Simulation summary

When the tetragonal LaRhNiAl<sub>2</sub>(100) surface (space group #129) (d<sub>slab</sub> = 8.5 Å) is calculated with HSE06, the calculated E<sub>g</sub> is 0.00 eV.
When monoclinic Hg<sub>3</sub>Mg<sub>6</sub>Se<sub>4</sub>S<sub>2</sub>Te<sub>3</sub> (space group #8) is calculated with HSE06, the electron band mass is 0.14 m0.
When the triclinic NaBH<sub>3</sub>(110) surface (space group #2) (d<sub>slab</sub> = 11.2 Å) is calculated with HISS, the CBM depth below vacuum is 0.61 eV.
We ran PBEsol on the (10-10) surface of Sc3RhAl3Sn2 (space group P-62m) (18.0 Å film) and found that its work function φ is 3.80 eV.
We ran r2SCAN on monoclinic CsK<sub>2</sub>InF<sub>4</sub> (space group #8) and found that its bulk modulus K is 19 GPa.
When the rhombohedral Cs<sub>3</sub>K<sub>2</sub>AuAs<sub>2</sub>(11-20) surface (space group #166) (d<sub>slab</sub> = 6.0 Å) is calculated with N12, the work function φ is 1.11 eV.
We ran HSE06 on the tetragonal Cs<sub>2</sub>TeCl<sub>4</sub>Br<sub>2</sub>(100) surface (space group #139) (d<sub>slab</sub> = 15.1 Å) and found that its ionization energy is 6.75 eV.
We ran HSE06 on the monoclinic In<sub>5</sub>AsSb<sub>4</sub>(010) surface (space group #8) (d<sub>slab</sub> = 9.1 Å) and found that its ionization energy is 5.00 eV.
We ran v2-sregTM on tetragonal SrPd<sub>3</sub>Ga (space group #129) (remark: doubtful) and found that its absorption index k at 589 nm is 3.113.
We ran HSE06 on a Zn-on-Ag substitution (Zn<sub>Ag</sub>) (next to 3 Ag, 12 Au and 1 Sr) in monoclinic SrAu<sub>8</sub>Ag<sub>3</sub> (space group #8) (1 of 9 replaced) and found that its near-Fermi-level density of states (DOS, window half-width ≈ 0.4 eV) is 0.220 states/eV per atom.
We ran EAM (force field) on the hexagonal TaPd<sub>3</sub>(0001) surface (space group #194) (d<sub>slab</sub> = 11.5 Å) and found that its surface energy σ is 1.34 J m⁻².
When an Ir-on-Mg substitution (Ir<sub>Mg</sub>) in cubic magnesium peroxide (space group #205) (1 of 8 replaced) is calculated with vdW-DF-cx (remark: doubtful: it includes the strain energy of another functional's geometry), the substitutional energy is 5.74 eV.
We ran r²SCAN+D3(BJ) on a neutral missing S atom (v<sub>S</sub>) (site 2 of 4) in monoclinic WSSe (space group #6) (supercell size: 24 atoms) and found that its mean radial displacement of the defect's first coordination shell (positive outward) is -0.056 Å and its largest host-atom relaxation distance is 0.083 Å.
When the orthorhombic SrMgH<sub>4</sub>(010) surface (space group #36) (d<sub>slab</sub> = 6.6 Å) is calculated with r²SCAN+rVV10, the ionization energy is 5.58 eV.
We ran rev-vdW-DF2 on orthorhombic Y<sub>4</sub>PtAl<sub>3</sub> (space group #25) and found that its near-Fermi-level density of states (DOS, window half-width ≈ 0.4 eV) is 0.882 states/eV per atom.
We ran r2SCAN on tetragonal TaWSi<sub>4</sub> (space group #123) and found that its E<sub>f</sub> is -0.35 eV atom⁻¹.